Calculated properties

hexagonal ZrCuSn in #187 / optPBE-vdW / mean atomic volume 19 Å³/atom
tetragonal HfZrSi2O8 in #119 / r²SCAN+D3(BJ)-ATM / mean high-frequency relative permittivity 3.790 / static refractive index n(0) averaged over directions 1.947 / linear birefringence (e-ray index minus o-ray index) 0.051
tetragonal BaAg2Si2 in #139, biaxial ε_∥ = +2%, (110) plane / BEEF-vdW / DOS near E_F (about ±0.2 eV) 0.368 states/eV per atom / E_strain 6.248 meV atom⁻¹ / avg. in-plane stress (+ = tension) 2.183 GPa
monoclinic In2BNAs2 in #8 / HSE06 / DOS near E_F (about ±0.2 eV) 0.021 states/eV per atom
orthorhombic InGa3As2Sb2 in #38, P = 4 GPa / r2SCAN / maximum first-shell Ga–neighbour separation r_max 2.591 Å / volume change -5.975 %
Ti6O in P-31m / PBEsol+DMFT / maximum long-time d-shell magnetic moment in the paramagnetic phase 0.138 μB / max. instantaneous d moment 1.650 μB / quasiparticle mass enhancement 1/Z 1.252
triclinic ZnGa2STe3 in #1 / r2SCAN (remark: doubtful) / directionally averaged hole effective mass (harmonic mean) 0.324 mₑ
Mg2Zn2S3Se in P3m1 / HSE06 / a-axis lattice constant 3.980 Å / lattice parameter c 12.93 Å / density 3.319 g/cm^3 / mean distance to the closest neighbouring atom 2.391 Å
rhombohedral BaAlGaB2O7 in #146 / r2SCAN (remark: doubtful: the cell and its end members may not have kept one structure) / mixing energy relative to BaGa2B2O7 and BaAl2B2O7 in the R32 structure -2.175 meV atom⁻¹
monoclinic NbTeS4 in #12 / HSE06+D3(BJ) / DOS near E_F (about ±0.4 eV) 0.404 states/eV per atom / largest normal-mode wavenumber at the simulation cell's Brillouin-zone center 349.8 cm-1
tetragonal BaAuPb3 in #107 / r2SCAN / density 9.952 g/cm^3 / mean distance to the closest neighbouring atom 3.049 Å / a-axis lattice constant 5.239 Å / lattice parameter c 11.62 Å / mean first-shell distance at the Pb site 3.057 Å
monoclinic Au5Sn in #5 / PBEsol / DOS near E_F (about ±0.2 eV) 0.279 states/eV per atom
PdNi2AgSn2 in Cmmm / HSE06 (remark: without LO-TO splitting) / highest-frequency Γ mode without LO–TO splitting 246 cm-1
trigonal RbCdInI6 in #149 / PBEsol0+SOC / calculated direct band gap 3.008 eV
tetragonal CsNaCdTe2 in #119 / r2SCAN / average electron effective mass 0.20 mₑ
tetragonal InGaAl2Sb4 in #111 / r2SCAN / average electron effective mass 0.13 mₑ
tetragonal CsKNa2Te2 in #99 / PBEsol / C13 13.47 GPa / C33 24.15 GPa / C44 6.38 GPa / Poisson's ratio from the Hill-averaged bulk and shear moduli 0.300 / polycrystalline longitudinal sound velocity 2.788 km/s / transverse wave speed c_T in a polycrystalline solid 1.491 km/s
tetragonal CsMg4P2As in #123 / SG4 / directionally averaged hole effective mass (harmonic mean) 1.273 mₑ / Hill-averaged shear modulus G_H 19.84 GPa / E_Hill 48.70 GPa / C11 83.83 GPa / C12 15.07 GPa
trigonal Cu2ZrBi2 in #164 / SOGGA11 (remark: doubtful: it relaxed to a cell whose proportions differ from the given one's by over 8%) / E_f -0.1 eV atom⁻¹
tetragonal PbTiO3 in #99, biaxial ε_∥ = +4.5%, (110) plane / HSE06 / calculated E_g 3.2 eV
trigonal InGa5As6 in #157, +3% uniaxial strain parallel to [11-20] / MACE-MPA-0 (machine-learned potential) / E_strain 5.178 meV atom⁻¹ / uniaxial stress (tension positive) 2.261 GPa
rhombohedral MoCo3Si4 in #146 / HSE06 / mean atomic volume 12 Å³/atom
InGa2N3 in I-4m2, +3% uniaxial strain along [001] / PBEsol / E_strain 4.962 meV atom⁻¹ / uniaxial stress (tension positive) 4.416 GPa
tetragonal NiCu2 in #139, fixed NiAu2 cell / r2SCAN (remark: without LO-TO splitting) / highest-frequency Γ mode without LO–TO splitting 145 cm-1